At the rev-vdW-DF2 level, orthorhombic CuNiSeTe [Pmm2, no. 25] shows a volumetric mass density of 6.961 g/cc, an avg. NN distance rNN of 2.440 angstrom, a lattice parameter a of 3.703 angstrom, a b of 3.754 angstrom, a length of lattice vector c of 5.644 angstrom and a mean distance between the nickel site and the 8 closest atoms of 2.561 angstrom. At the MACE-MPA-0 (machine-learned potential) level, hexagonal Ru₄GeSi [P6̄m2, no. 187] shows an elastic stiffness constant C11 of 347.4 GPa, an elastic stiffness constant C12 of 366.9 GPa, an elastic stiffness constant C13 of 194.4 GPa, an elastic stiffness constant C33 of 359.3 GPa and an elastic stiffness constant C44 of 25.95 GPa. According to PBEsol+D3, orthorhombic LiCaAlP₂ [Pmmm, no. 47] (remark: doubtful: it includes the strain energy of another functional's geometry) has a formation energy from the elements of -0.3 eV/atom. At the DFT (PBEsol) level, hexagonal LiRuN [P6₃mc, no. 186] ((0001) biaxial strain, ε = +0.8%) shows a perpendicular strain ε⊥ along the (0001) normal of -0.716 %. According to DFT (r2SCAN), Y2BiP3 [P-6m2] (remark: doubtful) has a DOS within ~0.2 eV of EF of 0.099 states/eV per atom. At the RPBE level, tetragonal Pb₂ZrHfO₆ [P4mm, no. 99] shows an electron band mass of 0.35 m_0. At the DFT (PBEsol) level, trigonal InGa₅P₆ [P3m1, no. 156] shows a theoretical Eg of 0.8 eV. At the DFT (PBE) level, orthorhombic Er₃Cr₄Ge₄ [Immm, no. 71] shows a cell volume per atom of 18 Å³ per atom.